Computed values

| Formula | Symmetry | System | Method | Remark | Highest Γ-point phonon frequency [cm⁻¹] |
|---|---|---|---|---|---|
| ZrSnPtS6 | P3m1 | +2.25% shear strain between [1-100] and [0001] | PET-OMAD-S+D3(BJ) (machine-learned potential) | doubtful: it relaxed to a cell whose proportions differ from the given one's by over 8%; without LO-TO splitting | 360 |
| MgCdTe2 | I-42d | - | PET-OMAD-S (machine-learned potential) | without LO-TO splitting | 251 |
| GaAl3P3Sb | Cm | P = 4 GPa | DFT (PBEsol) | without LO-TO splitting | 450 |
| CdZrGeO5 | C2/c | - | DFT (PBEsol) | without LO-TO splitting | 836 |
| La2PtS | R-3m | on the lattice of La2PtSe | HSE06 hybrid DFT | without LO-TO splitting | 184 |
| intermetallic Sc2RuPd | P4/mmm | - | BEEF-vdW | without LO-TO splitting | 310 |
| strontium lithium oxide SrLi2O2 | I4_1/amd | - | r2SCAN+D4 | without LO-TO splitting | 769 |
| Hf2TiPt9 | P-3m1 | -1.5% biaxial strain in the (0001) plane | r2SCAN meta-GGA | without LO-TO splitting | 200 |